Calculated properties

We ran PBEsol on HSE06 geometries on the (Vac_Ga + F_N) complex in GaN (charge 0, spin 1/2, about C1 symmetry, nucleus: Ga with 4 N at 1.92 to 1.95 Å, 1.92 Å from the atom with the most spin) (remark: the isotropic part lacks core polarization) and found that its isotropic ⁶⁹Ga hyperfine coupling a is -80.6 MHz and its axial ⁶⁹Ga hyperfine coupling b (A∥ = a + 2b) is 1.03 MHz.
We ran HSE on the (Vac_O + Vac_In) complex in GaInO4Zn (P2/m, No. 10) (Ga and Zn ordered in rows, charge 0, spin 1/2, on the In site with 6 O at a mean 2.19 Å and the O site with 3 In and 1 Zn at a mean 2.12 Å, about Cs symmetry, nucleus: Ga with 5 O at 1.87 to 2.17 Å, 4.81 Å from the atom with the most spin, mean of 2 alike) (remark: the isotropic part lacks core polarization) and found that its isotropic ⁶⁹Ga hyperfine coupling a is -3.05 MHz and its axial ⁶⁹Ga hyperfine coupling b (A∥ = a + 2b) is 0.21 MHz.